Calculated properties

cubic AlAsS [P213, cubic] / r²SCAN+rVV10 / shear modulus of elasticity 61 GPa / Young's modulus of elasticity 148 GPa
monoclinic Cs6Sr2Si2S8IBr [P21, monoclinic] / r²SCAN / shear modulus of elasticity 7 GPa / Young's modulus of elasticity 18 GPa
monoclinic ScGaO3 [C2/m, monoclinic] / r²SCAN / shear modulus of elasticity 71 GPa / Young's modulus of elasticity 185 GPa
orthorhombic K5AlO4 [Pca21, orthorhombic] / r²SCAN / shear modulus of elasticity 13 GPa / Young's modulus of elasticity 36 GPa
monoclinic ZnNi2SeO6 [Cm, monoclinic] / r²SCAN+U / shear modulus of elasticity 44.9 GPa / Young's modulus of elasticity 118 GPa
NaCl-type ytterbium telluride / r²SCAN+rVV10 / shear modulus of elasticity 33 GPa / Young's modulus of elasticity 79 GPa
tetragonal MgAl2SiP4 [I-42m, tetragonal] / r²SCAN+rVV10 / shear modulus of elasticity 44 GPa / Young's modulus of elasticity 114 GPa
monoclinic scandium(III) sulfide (Sc2S3) [C2/m, monoclinic] / r²SCAN / shear modulus of elasticity 37 GPa / Young's modulus of elasticity 93 GPa
TaWC [P3m1] / r²SCAN / shear modulus of elasticity 173 GPa / Young's modulus of elasticity 434 GPa
InAl5Sb6 [Cm] / r²SCAN+rVV10 / shear modulus of elasticity 28 GPa / Young's modulus of elasticity 70 GPa
SrCaOs6Pt2Sb24 [R-3] / r²SCAN / shear modulus of elasticity 67 GPa / Young's modulus of elasticity 166 GPa
trigonal BaTlBi [P3m1, trigonal] / r²SCAN+rVV10 / shear modulus of elasticity 14 GPa / Young's modulus of elasticity 37 GPa